1. LaRh6Ge4 in P-6m2, Si substituting for Ge (9-fold site), 8.33% Si: r2SCAN lattice constant a 7.165 Å, lattice constant c 3.872 Å, mean distance from the doped site to its 9 nearest neighbours 2.477 Å, change in volume per atom -0.589 %
2. AgAsO3 in C2/m: LDA formation energy -1.01 eV/atom
3. Ag5 In1 Sr1, (100) film, approximately 7 Å thick, with Li on the outermost Ag sites: HSEsol+SOC work function 2.83 eV
4. Ti3VTe8 in R-3m, sheet, 1 layer: HSE06+D3(BJ) density of states within about 0.2 eV of the Fermi level 0.172 states/eV per atom
5. Rh3 Sn4(100) slab in #12, 18.8 Å thick: r2SCAN work function 4.24 eV
6. CdZnSSe in Pm, (010) surface, 10.1 Å film: PBEsol electron affinity 4.08 eV
7. InGaAl3P5 in R3m, (11-20) surface, 7.8 Å film: PET-OMat-S (machine-learned potential) surface energy 0.74 J/m2
8. Al2 As7 Ga4 In1 in #160, neutral Al on the Ga site (site 4 of 4), 42-atom host supercell: PBEsol calculated widest gap near the Fermi level 0.264 eV, calculated gap between filled and empty levels 0.264 eV
9. Co3AgCu2 in P3m1, (11-20) surface, 7.7 Å film: optB88-vdW net magnetic moment 0.83 μB/atom
10. Ti5VC3 in Cmmm, W substituting for V, 1 in 4: r2SCAN lattice constant a 7.109 Å, lattice constant b 20.93 Å, lattice constant c 3.096 Å, mean distance from the doped site to its 3 nearest neighbours 2.097 Å, change in volume per atom 0.388 %
11. antiperovskite Ca3SnO: HSE06 calculated widest gap near the Fermi level 0.404 eV, calculated gap between filled and empty levels 0.404 eV
12. Al4 Co3 Cu1 in #10, substitutional Pt impurity at the Cu site, substitution level 1/4: HSE06 density of states within about 0.4 eV of the Fermi level 0.277 states/eV per atom
13. C1 V3 in #62: PBEsol bulk modulus 250 GPa
14. Ba1 Rh4 Sn6(001) slab in #121, 4.8 Å thick: HSE06 (remark: doubtful: it includes the strain energy of another functional's geometry) surface energy 1.06 J/m2
15. C2 Ti1 W1 in #25, neutral W vacancy, 32-atom host supercell: r2SCAN+D3(BJ)-ATM+SOC density of states within about 0.4 eV of the Fermi level 0.573 states/eV per atom
16. delafossite copper indium oxide in #166, substitutional Ge impurity at the O site, substitution level 1/26: evGW@r2SCAN calculated widest gap near the Fermi level 1.638 eV, calculated gap between filled and empty levels 1.638 eV